At the HSE06 hybrid DFT level, a single oxygen vacancy near the interface between (100)-oriented orthorhombic Hf0.5Zr0.5O2 and the amorphous Al2O3 beneath it (interface 2, depth 2.9 Å into a-Al2O3, 3 aluminum neighbors) (remark: one site in one model; one charge is only metastable; the glass itself may hold the carrier; a lower structure may be missing; this method missed its lab check; includes rebonding) shows an optical charge transition level from +1 to +2 with respect to the VBM of orthorhombic-phase Hf0.5Zr0.5O2, positive upward of 3.26 eV, a structural relaxation energy after vertical charging, q = +1 to q = +2 of 2.36 eV and a ΔQ = (Σ mi ΔR_i²)^½ between charge states +2 and +1 of 10.5 amu^½ Å.
At the HSE06 hybrid DFT level, Si on Hf's site near the interface of orthorhombic Hf0.5Zr0.5O2(100) on amorphous SiO2 (6.3 Å into the orthorhombic Hf0.5Zr0.5O2 from interface 1, at a site bonded to 7 O) (remark: one site in one model; a metastable level; this method missed its lab check) shows an optical charge transition level from -1 to -2 with respect to the VBM of orthorhombic-phase Hf0.5Zr0.5O2, positive upward of 5.91 eV, a structural relaxation energy after vertical charging, q = -1 to q = -2 of 1.01 eV, an optical charge transition level from -2 to -1 with respect to the VBM of orthorhombic-phase Hf0.5Zr0.5O2, positive upward of 3.52 eV, a structural relaxation energy after vertical charging, q = -2 to q = -1 of 1.39 eV and a ΔQ = (Σ mi ΔR_i²)^½ between charge states -1 and -2 of 2.7 amu^½ Å.